crystal & symmetry & system & theory & remark & result \\
\hline
La2Cu3Si & P63/mmc & - & DFT-r2SCAN & - & lattice constant a 5.569 Å; lattice constant c 8.234 Å \\
triclinic AgIn₂Po₃At & P1 & - & DFT-r2SCAN & - & lattice constant a 4.602 Å; lattice constant b 7.941 Å; lattice constant c 8.177 Å \\
orthorhombic La₃Ru & Pnma & point defect Os_Ru, 1 of 8 replaced & DFT-r2SCAN & - & lattice constant a 7.278 Å; lattice constant b 10.04 Å; lattice constant c 6.829 Å; mean distance from the doped site to its 6 nearest neighbours 2.940 Å; change in volume per atom 0.097 % \\
orthorhombic LaCu₂Sb₂ & Cmme & point defect Pb_Sb (5-fold site), 1 of 12 replaced & DFT-PBEsol & - & lattice constant a 6.448 Å; lattice constant b 6.518 Å; lattice constant c 10.12 Å; mean distance from the doped site to its 5 nearest neighbours 2.670 Å; change in volume per atom 0.222 % \\
triclinic Pb₆SnTe₇ & P1 & - & DFT-r2SCAN & - & lattice constant a 10.43 Å; lattice constant b 10.33 Å; lattice constant c 10.34 Å \\
U3Ga5 & Cmmm & Ge substituting for Ga (site 2 of 3), 20% Ge & DFT-PBEsol & - & lattice constant a 8.043 Å; lattice constant b 9.019 Å; lattice constant c 3.884 Å; mean distance from the doped site to its 12 nearest neighbours 2.949 Å; change in volume per atom -0.004 % \\
tetragonal Ag₄Cu & P4/nmm & - & DFT-PBEsol & - & lattice constant a 2.859 Å; lattice constant c 19.13 Å; density 10.51 g/cm³; mean distance to the nearest neighbour 2.739 Å; shortest distance between two atoms 2.659 Å \\
trigonal Cd₂HgTe₃ & P3m1 & point defect Zn_Cd (site 4 of 4), 1 of 12 replaced & DFT-r2SCAN & - & lattice constant a 4.624 Å; lattice constant c 22.63 Å; mean distance from the doped site to its 4 nearest neighbours 2.682 Å; change in volume per atom -1.122 % \\
monoclinic Mg₃YRhNi₇ & Cm & point defect Cd_Mg (next to 1 Mg, 9 Ni, 3 Rh and 3 Y), 1 of 9 replaced & DFT-r2SCAN & - & lattice constant a 8.378 Å; lattice constant b 4.838 Å; lattice constant c 8.632 Å; mean distance from the doped site to its 16 nearest neighbours 2.957 Å; change in volume per atom 0.302 % \\
cubic ScCoCuSn & F4̄3m & point defect Fe_Cu, 1 of 8 replaced & DFT-r2SCAN & - & lattice constant a 6.237 Å; mean distance from the doped site to its 8 nearest neighbours 2.674 Å; change in volume per atom -0.728 % \\
tetragonal TaCuZn₂ & P4mm & - & DFT-r2SCAN & - & lattice constant a 2.821 Å; lattice constant c 7.133 Å \\
rhombohedral NiB₂VO₆ & R3̄ & - & DFT-PBEsol & not the ground state & lattice constant a 4.575 Å; lattice constant c 14.13 Å \\
tetragonal LaAgO & P4/nmm & - & DFT-r2SCAN & - & lattice constant a 4.035 Å; lattice constant c 7.860 Å; density 6.821 g/cm³; mean distance to the nearest neighbour 2.587 Å; mean distance from La to its 4 nearest neighbours 2.363 Å \\
orthorhombic BaGa₄O₇ & Pmn2₁ & - & DFT-r2SCAN & - & lattice constant a 13.11 Å; lattice constant b 5.238 Å; lattice constant c 4.984 Å \\
Ta2WMo2S10 & Cm & - & r²SCAN+D3(BJ) & - & lattice constant a 12.23 Å; lattice constant b 3.242 Å; lattice constant c 14.43 Å; density 6.386 g/cm³; mean distance to the nearest neighbour 2.413 Å; β of the conventional cell 105.9 ° \\
trigonal Ba₆PtSb₂ & P31m & point defect Pb_Sb, 1 of 6 replaced & DFT-r2SCAN & - & lattice constant a 9.139 Å; lattice constant c 4.994 Å; mean distance from the doped site to its 9 nearest neighbours 3.653 Å; change in volume per atom 0.515 % \\